LAK on r2SCAN geometries predicts that an O atom (bonded to 3 Ga; 3.25 Å from the defect) at an O vacancy with one H 3.9 Å away (charge -1; as H on metal; the missing O was bonded to 2 Ga and 2 Zn; the metals nearest to the vacant site are Ga at 1.4 Å, Ga at 1.7 Å, Ga at 2.1 Å, Ga at 3.0 Å and Ga at 3.6 Å) in amorphous Ga-Zn oxide (Ga:Zn = 5:1) (remark: such values missed their lab check; a learned potential made the glass; metals trap two of the electrons; the sign means little, as η is near 1) has a ¹⁷O NMR quadrupolar coupling parameter C_Q of -4.03 MHz.
r2SCAN gives an O atom (bonded to 1 In and 2 Ga; 3.89 Å from the defect) at interstitial H (charge +1; as a hydroxyl; nearest metals Ga at 2.4 Å, Ga at 2.6 Å, Ga at 2.7 Å, In at 2.8 Å and In at 2.9 Å) in amorphous In-Ga oxide (In:Ga = 1:5) (remark: such values missed their lab check; a learned potential made the glass) a ¹⁷O NMR quadrupolar coupling parameter C_Q of 6.03 MHz and a η_Q of 0.40.
r2SCAN with semicore states gives an O atom (bonded to 4 Zn at 1.98 to 2.04 Å) in amorphous oxide of Ga and Zn in the atomic ratio 1:5 (quenched structure 4, no defects) (remark: such values missed their lab check; a learned potential made the glass) a ¹⁷O NMR quadrupolar coupling parameter C_Q of -1.52 MHz.
LAK on r2SCAN geometries gives an O atom (bonded to 4 In; 3.09 Å from the defect) at an O vacancy (charge 0; the missing O was bonded to 3 In and 1 Ga; nearest metals In at 1.8 Å, In at 2.0 Å, Ga at 2.1 Å, In at 2.7 Å and Ga at 3.7 Å) in amorphous oxide of In and Ga in the atomic ratio 3:1 (remark: such values missed their lab check; a learned potential made the glass; it may ionize in a larger cell) a ¹⁷O NMR quadrupolar coupling parameter C_Q of -2.53 MHz.
r2SCAN gives an O atom (bonded to 1 Ga and 2 Zn; 2.80 Å from the defect) at an O vacancy with one H 2.2 Å away (charge -1; as H on metal; the missing O was bonded to 2 Ga and 1 Zn; the metals nearest to the vacant site are Ga at 1.6 Å, Zn at 1.7 Å, Ga at 2.7 Å, Zn at 3.1 Å and Zn at 3.2 Å) in amorphous In-Ga-Zn-O (In:Ga:Zn = 1:1:2) (remark: such values missed their lab check; a learned potential made the glass; metals trap two of the electrons, and in HSE06 such forms are almost never as stable as charge +1; includes a lasting rearrangement of the glass) a ¹⁷O NMR quadrupolar coupling parameter C_Q of 5.09 MHz and a η_Q of 0.82.
r2SCAN predicts that an O atom (bonded to 1 In and 2 Ga; 3.27 Å from the defect) at interstitial H (charge -1; as a hydroxyl; nearest metals Zn at 2.4 Å, Ga at 2.4 Å, Zn at 2.4 Å, Zn at 2.7 Å and Ga at 3.1 Å) in amorphous In-Ga-Zn-O (In:Ga:Zn = 2:1:3) (remark: such values missed their lab check; a learned potential made the glass; it may ionize in a larger cell; metals trap two of the electrons, and in HSE06 such forms are almost never as stable as charge +1) has a ¹⁷O NMR quadrupolar coupling parameter C_Q of 4.70 MHz and a η_Q of 0.57.
HSE06 on r2SCAN geometries predicts that an O atom (bonded to 3 In and 1 Zn; 3.63 Å from the defect) at an O vacancy holding two H (charge +2; as one H on metal and a hydroxyl; the missing O was bonded to 2 In and 1 Ga; nearest metals Ga at 1.8 Å, In at 2.0 Å, In at 2.3 Å, In at 3.2 Å and In at 3.5 Å) in amorphous In-Ga-Zn-O (In:Ga:Zn = 10:1:1) (remark: such values missed their lab check; a learned potential made the glass) has a ¹⁷O NMR quadrupolar coupling parameter C_Q of -4.43 MHz.
LAK on r2SCAN geometries gives an O atom (bonded to 3 Ga; 3.33 Å from the defect) at interstitial H (charge -1; as a hydroxyl; nearest metals Zn at 2.2 Å, Zn at 2.4 Å, Ga at 2.5 Å, Ga at 3.0 Å and Ga at 3.0 Å) in amorphous oxide of Ga and Zn in the atomic ratio 1:1 (remark: such values missed their lab check; a learned potential made the glass; metals trap two of the electrons; includes a lasting rearrangement of the glass) a ¹⁷O NMR quadrupolar coupling parameter C_Q of 5.10 MHz.
LAK on r2SCAN geometries predicts that an O atom (bonded to 2 Ga and 2 Zn; 2.81 Å from the defect) at interstitial H (charge -1; as a hydroxyl; nearest metals Zn at 2.3 Å, Ga at 2.4 Å, Zn at 2.9 Å, Ga at 2.9 Å and Ga at 3.1 Å) in amorphous Ga-Zn oxide (Ga:Zn = 2:1) (remark: such values missed their lab check; a learned potential made the glass; metals trap two of the electrons; includes a lasting rearrangement of the glass) has a ¹⁷O NMR quadrupolar coupling parameter C_Q of 2.13 MHz.
LAK on r2SCAN geometries gives an O atom (bonded to 2 Ga and 1 Zn at 1.85 to 1.96 Å) in amorphous In-Ga-Zn-O (In:Ga:Zn = 1:4:1) (quenched structure 6, no defects) (remark: such values missed their lab check; a learned potential made the glass) a ¹⁷O NMR quadrupolar coupling parameter C_Q of 4.27 MHz.
LAK on r2SCAN geometries predicts that an O atom (bonded to 1 In and 3 Zn; 3.25 Å from the defect) at interstitial H (charge +1; as a hydroxyl; nearest metals In at 2.4 Å, Zn at 2.5 Å, In at 2.6 Å, In at 2.7 Å and In at 3.0 Å) in amorphous In-Ga-Zn oxide (In:Ga:Zn = 5:1:6) (remark: such values missed their lab check; a learned potential made the glass) has a ¹⁷O NMR quadrupolar coupling parameter C_Q of 2.23 MHz.
r2SCAN with semicore states predicts that an O atom (bonded to 2 In and 2 Zn at 2.03 to 2.21 Å) in amorphous oxide of In and Zn in the atomic ratio 2:1 (quenched structure 4, no defects) (remark: such values missed their lab check; a learned potential made the glass) has a ¹⁷O NMR quadrupolar coupling parameter C_Q of 3.40 MHz.